| compound | space group | system | functional | remark | result |
|---|---|---|---|---|---|
| Hf2RuZn | P4/mmm | (110) surface, 13.6 Å film | HSEsol | doubtful: it includes the strain energy of another functional's geometry | surface energy 2.13 J/m^2 |
| LaBiO3 | R-3 | (10-11) surface, 10.2 Å film | PBEsol | - | calculated energy band gap 2.48 eV |
| Rh$_{2}$Ni$_{2}$AsP | P4mm | Cu$_{Rh}$ defect (next to 1 P), 1 in 8 | rVV10 | - | average DOS within approximately ±0.4 eV of the Fermi level 0.436 states/eV per atom |
| Sc$_{2}$TeS | R3m | - | r2SCAN | - | unit-cell parameter a 3.814 angstrom; unit-cell parameter c 20.20 angstrom; crystal density 4.886 g/cc; average nearest-neighbor distance 2.679 angstrom; shortest interatomic contact 2.569 angstrom |